Calculated properties

CdMgHg2STe3 [Aem2]
functional: hybrid DFT (HSE06)
remark: doubtful: it includes the strain energy of another functional's geometry
energy per atom referenced to the Pm atomic arrangement: -0.269 meV per atom

MnCoNi [P3m1, no. 156]
functional: DFT-LDA
DOS within ~0.2 eV of EF: 1.692 states/eV per atom
⟨vF⟩: 2.512 10⁵ m/s
highest spin magnetic moment among all atomic sites: 0.000 Bohr magnetons

LaScAl2O6 [Fm-3m]
functional: DFT (PBEsol)
calculated Eg^dir: 1.783 eV

Rb6Cl5Br [Cmmm, no. 65], lattice parameters set to Cs6Cl5Br values
functional: DFT (PBEsol)
⟨dNN⟩: 3.521 Å
mean first-shell distance at the Rb site: 3.734 Å

InGaP2 [P3m1, no. 156]
functional: HSEsol
calculated band gap Eg: 1.2 eV
experiment: InGaP2 (phase not stated): band gap 1.83 eV (p-type)

MgZnO2 [I-42d, no. 122], ε_biax = +1% in the (100) plane, all other strains zero
functional: DFT (PBEsol)
strain-induced change in total energy: 1.792 meV per atom
average in-plane normal stress (+ tensile, − compressive): 2.687 GPa

Zr3HfO8 [P-4m2, no. 115], under biaxial strain of -2% in the (001) plane
functional: DFT (PBE)
calculated band gap Eg: 4.2 eV

Ru3Ni3P4 [Pmm2, no. 25], +1.6% uniaxial strain parallel to [001]
functional: MACE-MPA-0 (machine-learned potential)
mean atomic volume: 13 A^3/atom

Cs2Ca2Cl5Br [Cmmm, no. 65]
functional: DFT (r2SCAN)
remark: doubtful
hole conductivity effective mass (directional harmonic mean): 1.737 m₀

B20 NiSi [P213], +3.6% uniaxial strain along [111]
functional: DFT (r2SCAN)
DOS within ~0.2 eV of EF: 0.333 states/eV per atom

ScYAl2O6 [I-42m, no. 121]
functional: SevenNet-l3i5 (machine-learned potential)
remark: without LO-TO splitting
top zone-centre optical mode: 768 cm-1

In3GaSe2S2 [P3m1, no. 156], under biaxial strain of +1.5% in the (0001) plane
functional: PBE+D3(BJ)
electron effective mass: 0.14 m₀